Compound	Case	Method	Result
gaseous SbH2Ph	name: dihydrido(phenyl)antimony	ωB97M-V//ωB97X-D3(BJ)	weight of Sb-centered 5p orbitals in the vertical-ionization hole orbital 62 %; weight of Sb-centered 5s orbitals in the vertical-ionization hole orbital 14 %; weight of C-centered 2p orbitals in the vertical-ionization hole orbital 14 %; weight of H-centered 1s orbitals in the vertical-ionization hole orbital 8 %; root-mean-square orbital radius r_rms of the electron removed by vertical ionization 1.9 angstrom
gaseous SbH2Cl	name: chlorodihydridoantimony	ωB97M-V//ωB97X-D3(BJ)	weight of Sb-centered 5p orbitals in the vertical-ionization hole orbital 45 %; weight of Cl-centered 3p orbitals in the vertical-ionization hole orbital 26 %; weight of Sb-centered 5s orbitals in the vertical-ionization hole orbital 15 %; weight of H-centered 1s orbitals in the vertical-ionization hole orbital 13 %; root-mean-square orbital radius r_rms of the electron removed by vertical ionization 1.9 angstrom
gaseous Sb(NH2)2	name: diamidoantimony	ωB97M-V//ωB97X-D3(BJ)	weight of Sb-centered 5p orbitals in the vertical-ionization hole orbital 79 %; weight of N-centered 2p orbitals in the vertical-ionization hole orbital 16 %; root-mean-square orbital radius r_rms of the electron removed by vertical ionization 1.8 angstrom
gaseous SbClBr	name: bromochloroantimony	ωB97M-V//ωB97X-D3(BJ)	weight of Sb-centered 5p orbitals in the vertical-ionization hole orbital 77 %; weight of Br-centered 4p orbitals in the vertical-ionization hole orbital 12 %; weight of Cl-centered 3p orbitals in the vertical-ionization hole orbital 9 %; root-mean-square orbital radius r_rms of the electron removed by vertical ionization 1.9 angstrom
gaseous SbHCl	name: chlorohydridoantimony	ωB97M-V//ωB97X-D3(BJ)	weight of Sb-centered 5p orbitals in the vertical-ionization hole orbital 87 %; weight of Cl-centered 3p orbitals in the vertical-ionization hole orbital 11 %; root-mean-square orbital radius r_rms of the electron removed by vertical ionization 1.8 angstrom
gaseous SbH2Me	name: dihydrido(methyl)antimony	ωB97M-V//ωB97X-D3(BJ)	weight of Sb-centered 5p orbitals in the vertical-ionization hole orbital 64 %; weight of Sb-centered 5s orbitals in the vertical-ionization hole orbital 16 %; weight of H-centered 1s orbitals in the vertical-ionization hole orbital 10 %; weight of C-centered 2p orbitals in the vertical-ionization hole orbital 9 %; root-mean-square orbital radius r_rms of the electron removed by vertical ionization 1.7 angstrom
gaseous SbH3	name: antimony trihydride	ωB97M-V//ωB97X-D3(BJ)	weight of Sb-centered 5p orbitals in the vertical-ionization hole orbital 67 %; weight of Sb-centered 5s orbitals in the vertical-ionization hole orbital 17 %; weight of H-centered 1s orbitals in the vertical-ionization hole orbital 15 %; root-mean-square orbital radius r_rms of the electron removed by vertical ionization 1.6 angstrom
gaseous SbEtCl2	name: dichloro(ethyl)antimony	ωB97M-V//ωB97X-D3(BJ)	weight of Sb-centered 5p orbitals in the vertical-ionization hole orbital 36 %; weight of Cl-centered 3p orbitals in the vertical-ionization hole orbital 23 %; weight of C-centered 2p orbitals in the vertical-ionization hole orbital 23 %; weight of Sb-centered 5s orbitals in the vertical-ionization hole orbital 12 %; weight of H-centered 1s orbitals in the vertical-ionization hole orbital 4 %; root-mean-square orbital radius r_rms of the electron removed by vertical ionization 2.1 angstrom
gaseous Sb(CF3)2	name: bis(trifluoromethyl)antimony	ωB97M-V//ωB97X-D3(BJ)	weight of Sb-centered 5p orbitals in the vertical-ionization hole orbital 92 %; root-mean-square orbital radius r_rms of the electron removed by vertical ionization 1.6 angstrom
gaseous Sb(OH)2	name: dihydroxoantimony	ωB97M-V//ωB97X-D3(BJ)	weight of Sb-centered 5p orbitals in the vertical-ionization hole orbital 84 %; weight of O-centered 2p orbitals in the vertical-ionization hole orbital 12 %; root-mean-square orbital radius r_rms of the electron removed by vertical ionization 1.7 angstrom
gaseous SbH2	name: antimony dihydride	ωB97M-V//ωB97X-D3(BJ)	weight of Sb-centered 5p orbitals in the vertical-ionization hole orbital 99 %; root-mean-square orbital radius r_rms of the electron removed by vertical ionization 1.6 angstrom